Relaxed structures from a DFT study of Al on Si's site near the interface of SiO2 on the polar faces of Al0.25Ga0.75N

They can include metastable forms and reference structures, such as a clean host or a free molecule. Learned potentials proposed many of the starting structures, and made any amorphous part.

A periodic cell (Al20Ga59H6N75O73Si33), relaxed in r2SCAN:
266
Lattice="11.4786 0 0 -0.4415 11.4701 0 0.8757 -0.6175 24.9292" pbc="T T T"
N 8.612 7.181 0.498
N 4.648 10.982 0.59
N 9.427 4.12 0.661
N 6.259 4.912 0.728
N 0.203 6.432 0.686
N 5.49 7.853 0.651
N 7.258 1.877 0.833
N 1.073 3.354 0.826
N 3.282 5.737 0.794
N 1.914 0.331 0.865
N 10.431 1.093 0.922
N 10.831 9.554 0.885
N 7.822 10.294 0.858
N 4.173 2.66 0.971
Ga 6.809 0.054 1.35
Ga 3.779 0.791 1.341
Ga 11.187 4.676 1.326
Ga 8.087 5.396 1.256
Ga 10.377 7.708 1.297
Ga 7.273 8.478 1.331
Ga 9.059 2.354 1.399
Ga 2.818 3.944 1.444
Al 5.032 6.164 1.429
Ga 4.177 9.239 1.351
Al 0.652 1.61 1.462
Ga 5.954 3.158 1.477
Ga 1.891 6.99 1.498
N 2.376 8.785 1.469
Al 1.092 10.041 1.498
Al 9.53 10.822 1.461
N 8.07 5.434 3.234
N 6.812 0.092 3.298
N 3.759 0.828 3.309
N 0.66 1.652 3.324
N 9.012 2.386 3.339
N 11.191 4.674 3.275
N 5.039 6.2 3.314
N 10.324 7.712 3.26
N 7.216 8.455 3.271
N 9.455 10.786 3.329
N 5.954 3.198 3.392
N 2.85 3.967 3.373
N 1.964 6.893 3.444
N 4.274 9.231 3.355
N 1.032 10.073 3.389
Al 2.42 8.762 3.67
Ga 10.362 1.11 3.945
Ga 9.426 4.185 3.928
Al 6.359 4.958 3.939
Ga 8.563 7.203 3.919
Al 5.495 7.964 3.944
Ga 7.681 10.266 3.933
Ga 1.972 0.359 3.963
Ga 7.25 1.864 3.971
Ga 4.166 2.63 3.954
Ga 1.059 3.433 3.961
Al 3.299 5.704 3.986
Ga 0.169 6.442 3.968
Ga 10.777 9.506 3.957
Ga 4.629 11.017 3.975
N 6.367 4.952 5.831
N 5.468 7.994 5.837
N 2.44 8.731 5.791
N 1.972 0.359 5.89
N 10.351 1.104 5.879
N 7.226 1.827 5.909
N 4.153 2.639 5.897
N 1.022 3.44 5.894
N 9.474 4.199 5.878
N 3.284 5.725 5.871
N 0.193 6.43 5.918
N 8.554 7.227 5.87
N 10.781 9.499 5.885
N 7.648 10.298 5.892
N 4.636 11.013 5.929
Al 1.965 6.989 6.406
Al 4.159 9.236 6.438
Ga 1.106 10.007 6.44
Al 6.798 0.079 6.51
Ga 3.737 0.838 6.516
Ga 0.641 1.623 6.51
Ga 9.012 2.387 6.473
Ga 5.932 3.173 6.507
Ga 2.811 3.939 6.486
Al 11.209 4.679 6.493
Ga 8.115 5.446 6.539
Ga 5.054 6.223 6.544
Ga 10.325 7.729 6.508
Ga 7.214 8.493 6.532
Ga 9.453 10.777 6.484
N 1.956 6.947 8.328
N 6.793 0.1 8.403
N 9.003 2.378 8.393
N 2.832 3.902 8.419
N 11.207 4.649 8.374
N 10.3 7.758 8.447
N 4.211 9.22 8.369
N 1.093 10.087 8.428
N 9.462 10.766 8.417
N 3.7 0.88 8.467
N 0.669 1.575 8.45
N 5.892 3.218 8.463
N 8.063 5.43 8.493
N 5.093 6.23 8.53
N 7.169 8.47 8.493
Ga 2.408 8.75 8.902
Ga 10.332 1.099 9.003
Ga 7.236 1.901 9.041
Al 4.143 2.668 8.964
Ga 3.299 5.676 9.04
Ga 0.15 6.451 8.957
Ga 7.687 10.273 9.025
Ga 4.588 11.025 9.03
Al 1.977 0.356 9.057
Ga 1.057 3.381 9.075
Ga 9.441 4.155 9.051
Ga 8.544 7.226 9.134
Ga 10.811 9.53 9.085
Al 6.347 4.941 9.162
Al 5.448 7.999 9.161
N 4.105 2.723 10.798
N 2.386 8.676 10.835
N 10.321 1.114 10.908
N 0.179 6.477 10.887
N 7.717 10.281 10.941
N 2.004 0.377 11.014
N 7.279 1.908 10.989
N 1.015 3.302 11.023
N 9.454 4.095 10.963
N 3.228 5.715 11.031
N 4.551 11.012 11.024
N 6.333 4.927 11.127
N 8.562 7.228 11.072
N 10.851 9.567 11.089
Al 1.902 6.949 11.176
N 5.367 8.069 11.155
Ga 6.81 0.105 11.523
Ga 3.815 0.987 11.487
Ga 9.459 10.82 11.545
Al 0.571 1.529 11.591
Al 9.039 2.361 11.584
Ga 5.844 3.076 11.59
Ga 11.22 4.669 11.553
Al 3.963 9.319 11.646
Ga 1.203 10.03 11.572
Ga 2.774 3.891 11.675
Ga 8.178 5.399 11.689
Ga 7.241 8.525 11.692
Ga 4.988 6.215 11.824
Ga 10.358 7.731 11.76
O 5.118 1.988 13.034
O 2.668 9.692 13.081
O 11.725 0.952 13.212
H 2.835 3.811 13.195
O 6.945 -0.095 13.292
O 9.312 2.124 13.28
O 11.379 5.154 13.293
H 10.564 7.855 13.274
O 8.679 5.245 13.414
O 7.559 8.888 13.46
O 4.956 6.106 13.663
O 9.095 11.028 13.763
Si 10.303 1.072 13.984
Si 7.516 10.385 14.03
Si 10.072 5.246 14.217
Si 5.223 2.298 14.633
Si 2.953 9.302 14.675
O 6.37 3.461 14.791
O 3.253 7.728 14.769
O 4.316 10.122 14.891
Si 4.128 6.376 15.019
O 3.73 2.698 15.117
O 10.06 6.565 15.2
O 10.155 4.013 15.255
O 3 5.225 15.281
O 5.676 1.057 15.544
O 10.626 1.46 15.521
O 6.897 10.432 15.536
O 1.158 3.235 15.692
O 1.734 9.619 15.696
Si 2.699 3.725 15.816
Si 5.373 10.946 15.794
O 7.723 5.582 15.931
Si 11.071 2.957 16.025
Si 7.113 4.066 16.106
Si 8.901 6.675 16.303
O 5.033 6.556 16.398
O 8.513 8.255 16.515
O 10.717 9.748 16.523
O 8.138 2.997 16.764
Si 0.763 9.411 16.993
O 5.927 4.24 17.205
Si 9.317 9.429 17.303
O 4.891 10.636 17.293
O 3.027 3.701 17.383
O 10.638 3.072 17.596
O 0.777 7.884 17.605
O 8.437 10.758 17.627
Si 5.56 5.728 17.725
O 9.429 6.208 17.766
Si 9.084 2.965 18.094
O 1.24 10.481 18.138
O 6.882 6.251 18.57
Si 3.046 4.594 18.706
O 1.729 5.546 18.733
Si 5.296 -0.272 18.793
O 4.34 5.576 18.775
O 9.781 8.943 18.786
O 4.366 1.053 18.932
O 8.93 1.588 18.908
Si 8.372 0.084 18.967
Si 8.416 5.774 18.953
Si 1.255 7.08 18.951
O 8.585 4.163 19.083
O 6.79 0.16 19.162
O 2.563 7.926 19.381
Si 1.51 -0.406 19.656
O 4.352 9.935 19.682
O 3.164 3.457 19.849
O 1.978 1.124 19.852
Si 3.421 1.863 19.99
O 11.589 6.969 20.12
Si 9.826 9.85 20.138
O 11.013 10.937 20.106
O 8.936 6.469 20.319
Si 3.138 9.096 20.318
O 8.483 10.728 20.255
O 1.947 10.14 20.659
Si 10.242 7.151 21.001
O 10.018 8.732 21.269
O 4.159 1.75 21.416
O 3.554 8.356 21.684
O 5.923 -0.074 22.238
O 10.264 6.512 22.538
Si 5.142 1.281 22.59
O 1.352 7.329 22.987
Si 2.752 8.113 23.057
O 5.988 8.394 23.107
O 5.99 2.55 23.209
O 1.627 0.423 23.345
O 8.805 3.895 23.298
O 11.498 4.25 23.272
O 2.792 4.729 23.331
O 10.368 1.837 23.363
O 5.506 5.541 23.434
O 7.694 6.164 23.385
Ga 5.971 10.21 23.521
Ga 1.148 5.603 23.633
O 8.704 8.317 23.552
O 10.338 10.283 23.615
O 7.707 10.794 23.57
Ga 7.043 4.016 23.715
Si 9.174 6.797 23.694
O 2.637 9.604 23.722
O 4.134 0.702 23.777
Si 10.254 3.378 23.773
Si 6.335 7.024 23.813
Ga 11.394 0.485 23.882
Si 2.868 -0.275 24.04
Si 3.964 5.517 24.032
O 3.714 7.133 23.959
Si 8.873 9.832 24.025
H 8.135 1.233 24.738
H 2.004 2.758 24.731
H 11.703 9.002 24.791
H 5.105 2.11 24.886

A periodic cell (Al41Ga118H12N150O146Si65, charge +1), relaxed in HSE06:
532
Lattice="11.0371 11.4701 0 -11.9201 11.4701 0 0.8757 -0.6175 24.9292" pbc="T T T"
N -3.426 18.677 0.45
N 1.839 20.311 0.443
N -3.027 7.157 0.527
N 5.352 7.907 0.594
N 4.554 10.948 0.576
N -6.886 11.079 0.59
N -2.523 15.604 0.641
N -2.129 4.119 0.706
N -6.089 7.926 0.683
N -5.703 16.411 0.722
N 2.83 17.169 0.716
N -0.294 17.899 0.691
N 3.203 5.734 0.786
N 0.088 6.397 0.776
N 2.168 8.756 0.832
N 7.731 10.282 0.825
N 1.432 11.748 0.812
N -4.708 13.38 0.84
N 0.592 14.808 0.804
N 5.766 16.335 0.756
N -1.192 21.023 0.833
N 0.99 3.372 0.875
N -0.745 9.532 0.905
N -3.741 10.308 0.875
N -10.077 11.877 0.883
N -1.528 12.565 0.906
N 9.883 12.57 0.928
N 6.728 13.323 0.863
N 3.664 14.107 0.976
N -7.808 14.178 0.97
Ga -7.408 9.304 1.211
Ga -3.886 16.877 1.211
Ga -1.638 19.17 1.225
Ga -3.49 5.383 1.278
Ga -1.245 7.686 1.296
Ga -4.304 8.498 1.327
Ga 7.135 8.465 1.264
Ga 4.066 9.201 1.308
Ga 6.292 11.504 1.335
Ga -8.209 12.326 1.314
Ga 3.271 12.255 1.337
Ga -0.77 16.138 1.304
Ga 1.462 18.493 1.257
Al 0.584 21.526 1.284
Ga -0.389 4.647 1.386
Al 4.981 6.197 1.375
Al -2.027 10.833 1.436
Al 9.438 10.819 1.422
Ga -5.158 11.563 1.355
Al 0.172 13.063 1.422
Ga -2.897 13.84 1.368
Ga 8.514 13.82 1.41
Ga 2.333 15.419 1.419
Al 4.551 17.632 1.373
Al 0.543 1.629 1.47
Ga 2.743 3.944 1.458
Ga 1.797 6.948 1.492
Al 0.978 10.034 1.493
Ga 5.434 14.611 1.507
Ga -6.016 14.666 1.459
N 7.117 8.455 3.227
N -7.395 9.223 3.213
N -3.9 16.907 3.201
N 1.512 18.473 3.242
N -1.666 19.174 3.197
N 0.635 21.441 3.196
N 0.589 1.627 3.329
N -0.351 4.664 3.321
N -3.475 5.431 3.258
N 4.968 6.204 3.279
N -1.241 7.703 3.263
N -4.35 8.473 3.271
N 4.076 9.192 3.281
N 1.05 9.979 3.343
N -2.064 10.783 3.312
N 9.405 10.769 3.294
N 6.287 11.53 3.284
N -5.173 11.56 3.298
N -8.221 12.32 3.284
N 3.255 12.291 3.296
N 0.186 13.089 3.291
N 8.491 13.849 3.348
N -2.954 13.859 3.314
N 2.347 15.452 3.35
N -0.761 16.141 3.251
N 4.541 17.678 3.273
N 2.776 3.983 3.381
N 1.915 6.968 3.401
N -6.023 14.675 3.38
N 5.439 14.657 3.416
Ga -1.164 20.955 3.848
Ga -2.132 4.18 3.943
Ga -3.011 7.205 3.92
Al -6.086 7.978 3.869
Al 5.402 7.96 3.893
Ga -0.762 9.486 3.926
Ga 7.621 10.244 3.894
Ga -3.852 10.27 3.916
Ga -6.93 11.015 3.913
Ga 4.545 10.993 3.945
Ga -9.995 11.786 3.873
Ga 1.485 11.798 3.937
Ga -1.609 12.582 3.912
Ga 9.844 12.569 3.92
Ga -4.723 13.344 3.948
Ga -7.807 14.116 3.938
Ga 3.654 14.107 3.946
Ga 0.57 14.89 3.927
Ga -2.542 15.666 3.893
Al -5.616 16.437 3.903
Al 5.845 16.43 3.927
Al 2.798 17.207 3.9
Ga -0.294 17.934 3.853
Ga -3.431 18.678 3.865
Al 1.921 20.218 3.872
Ga 0.998 3.415 3.967
Al 3.243 5.716 3.964
Ga 0.095 6.446 3.959
Al 2.35 8.735 3.958
Ga 6.731 13.315 3.966
N 3.221 5.734 5.85
N -6.088 8.015 5.777
N 5.395 8.005 5.793
N 7.592 10.291 5.849
N -10.002 11.799 5.819
N -1.617 12.574 5.847
N 9.849 12.57 5.849
N -2.493 15.674 5.841
N -5.61 16.432 5.8
N 5.858 16.431 5.819
N 2.773 17.213 5.801
N -0.27 17.908 5.826
N -3.42 18.703 5.817
N 1.944 20.198 5.798
N -1.168 20.97 5.793
N 0.974 3.433 5.89
N -2.067 4.199 5.881
N 0.149 6.434 5.906
N -2.987 7.233 5.864
N 2.382 8.721 5.861
N -0.741 9.498 5.852
N -3.878 10.301 5.87
N -6.899 10.998 5.877
N 4.571 10.992 5.898
N 1.476 11.804 5.862
N -4.743 13.305 5.883
N 6.722 13.291 5.897
N -7.818 14.11 5.877
N 3.649 14.104 5.883
N 0.537 14.902 5.858
Al -7.356 9.244 6.444
Ga 9.401 10.768 6.419
Ga -2.954 13.861 6.441
Al -0.753 16.156 6.433
Al 1.47 18.441 6.409
Ga -1.638 19.194 6.426
Ga 0.594 21.485 6.434
Ga 0.588 1.609 6.457
Ga 2.766 3.935 6.471
Al -0.326 4.674 6.477
Ga -3.427 5.45 6.528
Ga 5.002 6.226 6.519
Al 1.907 6.958 6.452
Ga -1.215 7.732 6.494
Ga -4.331 8.502 6.502
Ga 7.159 8.49 6.487
Al 4.125 9.234 6.469
Ga 1.026 10.016 6.474
Ga -2.078 10.781 6.459
Al 6.302 11.541 6.478
Al -5.172 11.554 6.473
Ga -8.235 12.303 6.467
Ga 3.241 12.304 6.497
Ga 0.147 13.092 6.475
Ga 8.512 13.852 6.453
Ga -6.036 14.648 6.482
Ga 5.432 14.646 6.488
Ga 2.32 15.421 6.45
Ga -3.854 16.92 6.495
Ga 4.547 17.708 6.503
N 1.919 6.943 8.347
N 9.408 10.764 8.349
N -0.748 16.129 8.316
N 1.479 18.424 8.312
N 0.624 1.573 8.395
N 2.801 3.902 8.402
N -0.315 4.653 8.352
N -1.224 7.764 8.427
N 7.12 8.469 8.447
N -7.316 9.22 8.358
N 4.163 9.216 8.374
N 1.045 10.074 8.426
N -2.058 10.766 8.388
N -5.17 11.574 8.366
N 6.3 11.568 8.367
N -8.26 12.347 8.423
N 0.186 13.046 8.409
N -2.956 13.85 8.359
N 8.518 13.85 8.367
N -6.067 14.688 8.436
N 5.408 14.693 8.44
N 2.359 15.386 8.386
N -3.897 16.899 8.446
N -1.666 19.219 8.367
N 0.602 21.545 8.405
N -3.457 5.438 8.474
N 5.052 6.23 8.506
N -4.361 8.479 8.461
N 3.215 12.347 8.45
N 4.604 17.71 8.495
Ga 0.099 6.454 8.943
Ga 2.365 8.745 8.925
Al -7.809 14.136 8.946
Al 3.664 14.148 8.943
Ga -0.334 17.926 8.915
Ga 1.93 20.217 8.908
Ga 1.019 3.382 9.033
Ga -2.083 4.157 9.029
Ga 3.268 5.668 9.045
Ga -3.837 10.279 9.006
Ga 7.637 10.272 8.982
Ga -6.92 11.027 9.007
Ga 4.554 11.022 9.014
Al -9.989 11.834 8.985
Al 1.48 11.822 9.02
Ga -1.632 12.569 8.971
Ga 9.845 12.563 8.951
Ga -4.721 13.373 9.02
Ga 6.752 13.371 9.012
Ga 0.581 14.859 9.025
Ga -2.514 15.628 9.005
Ga 2.823 17.151 9.038
Ga -1.192 20.989 9.011
Ga -2.987 7.236 9.116
Ga -0.725 9.532 9.087
Al -5.602 16.407 9.137
Al 5.868 16.42 9.14
Ga -3.422 18.691 9.082
Al -6.065 8.001 9.154
Al 5.413 7.995 9.15
N -7.834 14.168 10.791
N 3.642 14.185 10.788
N -0.297 17.96 10.83
N -2.052 4.104 10.941
N 0.143 6.487 10.854
N 2.348 8.673 10.859
N -3.793 10.294 10.918
N 7.671 10.29 10.891
N -9.964 11.844 10.93
N -1.628 12.586 10.87
N 9.847 12.582 10.851
N 6.814 13.38 10.947
N -2.485 15.573 10.915
N 1.899 20.166 10.867
N 0.99 3.306 10.973
N 3.202 5.707 11.032
N -2.954 7.248 11.049
N -6.945 11.011 10.99
N 4.517 11.012 11.009
N 1.511 11.833 10.957
N -4.662 13.381 10.962
N 0.554 14.779 10.964
N 2.756 17.196 11.029
N -3.4 18.698 11.018
N -1.16 21.033 10.999
N -6.13 8.073 11.132
N 5.337 8.078 11.132
N -0.667 9.578 11.077
N -5.597 16.39 11.093
N 5.879 16.41 11.094
Al 1.865 6.935 11.181
Al 1.416 18.419 11.193
Ga -8.157 12.419 11.39
Ga 3.3 12.432 11.357
Ga 0.643 21.512 11.365
Al 0.535 1.543 11.516
Ga -0.282 4.674 11.519
Ga 9.405 10.835 11.513
Ga -5.133 11.587 11.523
Ga 6.339 11.591 11.503
Al 0.099 13.014 11.526
Al -2.898 13.839 11.545
Al 8.575 13.832 11.54
Ga -0.721 16.142 11.501
Ga 1.158 10.031 11.569
Ga -2.055 10.836 11.55
Ga -6.092 14.544 11.602
Ga 5.397 14.568 11.576
Ga 2.746 3.872 11.664
Ga -3.312 5.418 11.683
Ga -1.158 7.736 11.738
Ga -4.262 8.549 11.695
Ga 7.214 8.537 11.655
Al -7.517 9.321 11.685
Al 3.928 9.322 11.66
Ga 2.302 15.356 11.665
Ga -3.751 16.87 11.67
Ga -1.612 19.196 11.705
Ga 4.987 6.213 11.787
Ga 4.54 17.692 11.809
O 0.267 0.957 13.129
O 2.663 9.723 13.11
O -6.742 13.557 13.088
O 4.802 13.636 13.076
H 2.801 3.737 13.186
O -0.024 5.206 13.23
O -8.486 9.626 13.179
O -0.17 12.449 13.151
O -2.573 13.638 13.236
O 8.895 13.603 13.227
H 2.354 15.226 13.187
O -0.458 16.646 13.22
H -1.365 19.342 13.214
H -0.931 7.863 13.253
O -4.97 11.398 13.29
O 6.541 11.378 13.258
O -2.705 5.361 13.384
O 7.604 8.908 13.405
O -3.134 16.763 13.366
O -3.914 8.945 13.456
O 5.082 6.099 13.609
O 4.607 17.568 13.636
O 9.136 11.048 13.682
O -2.355 11.076 13.68
Si -1.579 12.589 13.934
Si 9.903 12.569 13.924
Si -3.931 10.441 14.031
Si 7.566 10.397 13.989
Si -1.312 5.304 14.181
Si -1.744 16.738 14.174
O 3.473 7.812 14.672
Si 3.085 9.364 14.692
Si -6.593 13.825 14.685
Si 4.924 13.892 14.664
Si -8.271 9.277 14.768
O 4.405 10.27 14.803
O -5.417 14.961 14.809
O 6.048 15.067 14.859
O 3.008 19.177 14.889
Si 4.268 6.426 14.957
Si 3.84 17.809 15.034
O -6.95 10.092 15.134
O -1.224 4.026 15.156
O 3.092 5.324 15.189
O -1.251 6.583 15.209
O 3.431 14.202 15.214
O -8.042 14.291 15.237
O -1.631 15.502 15.204
O 2.673 16.692 15.245
O -1.722 18.047 15.163
O -0.755 1.498 15.442
O 6.991 10.463 15.505
O 5.44 12.628 15.506
O -1.221 12.957 15.465
O 1.275 3.279 15.568
O -4.401 10.572 15.579
O -6.18 12.568 15.603
Si 5.482 11.045 15.727
O 0.833 14.691 15.701
Si 2.775 3.853 15.793
O -9.503 9.588 15.778
Si 2.36 15.227 15.849
Si -0.281 2.996 15.928
O 2.023 9.573 15.898
O -4.053 17.099 15.919
O -3.562 5.64 15.999
Si -5.931 11.017 15.953
Si -0.743 14.436 15.995
Si -4.681 15.591 16.103
Si 6.848 15.596 16.161
O 5.184 6.602 16.321
Si -2.859 18.178 16.283
O -6.256 6.468 16.39
Si -2.365 6.722 16.354
O 8.727 8.299 16.491
O -2.649 8.323 16.59
O -0.906 21.127 16.586
O 7.888 14.504 16.743
O -0.377 9.732 16.793
O -3.659 14.528 16.753
Si 0.618 20.875 17.103
O 4.96 10.74 17.21
O -5.865 15.781 17.201
Si 1.152 9.431 17.273
Si 9.573 9.428 17.3
O 5.715 15.71 17.32
O 2.921 3.991 17.375
O 2.633 15.316 17.418
O -0.649 3.145 17.508
Si -1.841 9.442 17.453
O -6.279 10.721 17.492
O 8.737 10.797 17.548
O -1.179 14.547 17.565
Si 5.716 5.819 17.67
O -2.731 10.772 17.735
O -2.335 17.721 17.748
Si -5.727 5.737 17.767
O -1.842 6.247 17.811
O 0.724 19.428 17.875
O 1.241 7.976 18.038
Si -2.182 3.017 18.052
Si -2.727 14.489 18.083
O -9.977 10.544 18.183
O 1.688 10.524 18.365
O 7.037 6.336 18.512
O -4.404 6.291 18.593
O 4.492 5.73 18.712
Si 5.103 11.21 18.73
Si 3.232 4.709 18.758
O 8.763 13.1 18.848
Si 2.781 16.129 18.78
O 4.08 17.104 18.803
O -1.954 20.436 18.808
Si 8.188 11.608 18.858
O -2.949 13.13 18.898
Si -3.365 17.309 18.926
Si -2.878 5.792 18.97
O -1.448 8.953 18.952
O 6.603 11.701 18.961
O 1.498 17.086 18.998
O -2.692 4.183 19.065
Si -6.314 11.089 19.056
Si -3.242 11.568 19.073
O 4.137 12.466 19.064
O -3.2 15.701 19.064
O 1.972 5.624 19.189
O -7.191 12.446 19.242
Si 1.039 18.61 19.259
Si 1.566 7.166 19.428
O -4.782 11.355 19.444
O 4.819 9.823 19.54
O 2.183 1.234 19.744
O 3.575 3.476 19.728
Si -10.177 11.152 19.672
O 2.96 14.937 19.842
O -6.9 9.818 19.899
Si 1.566 11.021 19.919
Si -8.278 13.369 20.022
O 2.259 19.386 19.98
O 2.853 7.923 20.082
Si 10.016 9.91 20.129
O 11.249 10.947 20.121
O 1.803 12.607 20.09
Si 3.241 13.374 20.085
O 8.692 10.817 20.184
Si -1.296 9.846 20.3
O -2.42 10.984 20.343
O -2.892 18.014 20.3
O -0.236 18.465 20.274
O -2.375 6.451 20.351
O 0.119 10.585 20.445
O 0.295 7.044 20.463
Si 3.776 9.168 20.556
Si -8.152 9.2 20.723
O -9.272 10.368 20.762
O 2.689 10.324 20.88
Si -1.628 18.693 21.051
Si -1.17 7.155 21.157
O -1.823 20.283 21.295
O -1.453 8.719 21.426
O 4.052 13.431 21.473
O -7.837 13.384 21.566
O 4.57 8.289 21.764
O 5.261 11.175 22.097
O -6.019 11.509 22.2
O -7.842 8.752 22.262
O 5.735 8.518 22.581
Si 4.844 12.644 22.601
Si -6.82 12.81 22.645
O -1.698 18.104 22.598
O -1.31 6.489 22.674
O -5.393 8.676 23.189
O -0.488 15.808 23.248
O 1.148 18.78 23.224
O -0.023 4.227 23.315
O 5.444 5.156 23.328
O 1.179 11.723 23.299
O -1.439 13.334 23.335
O -3.146 15.282 23.294
O 4.887 15.622 23.256
O 2.3 16.16 23.347
O -4.331 17.567 23.271
O -1.348 1.893 23.405
O -2.711 4.133 23.406
O 2.673 4.7 23.37
O -4.107 6.248 23.394
O 6.06 13.385 23.368
O -5.915 13.95 23.352
O 1.483 0.858 23.522
O 1.496 7.374 23.455
O 8.451 8.326 23.495
Ga 5.83 10.263 23.526
Ga -5.486 10.429 23.533
O 4.233 18.068 23.525
Al 6.036 6.943 23.593
O -2.838 8.295 23.615
O 2.957 9.624 23.577
O 10.198 10.338 23.605
O 7.56 10.772 23.559
O -3.72 10.903 23.594
Si -2.922 18.273 23.641
Si 2.252 19.871 23.553
Ga 1.075 5.576 23.745
Si -2.547 6.718 23.712
O 4.055 6.987 23.747
O -9.523 9.864 23.689
O -1.162 10.235 23.707
O 3.696 12.203 23.743
Si -1.671 14.859 23.744
Ga 6.564 15.184 23.733
Ga -4.9 15.519 23.683
Ga 0.742 17.051 23.658
Si -1.312 3.436 23.823
Si -5.345 7.253 23.832
O -7.847 12.133 23.775
Si 3.751 16.538 23.843
Ga -0.261 0.561 23.884
Ga -0.527 11.914 23.856
Si 3.974 5.317 23.979
Si 2.812 8.067 24.021
Si -2.658 9.818 24.04
Si 8.745 9.824 23.994
Si 2.482 11.162 23.978
Si -9.256 11.412 24.059
H -3.837 12.728 24.748
H 1.529 14.228 24.712
H -0.352 20.495 24.743
H 1.882 2.744 24.781
H 0.095 8.992 24.812
H 7.545 12.707 24.769
H 4.611 13.52 24.893
H -6.834 13.651 24.887
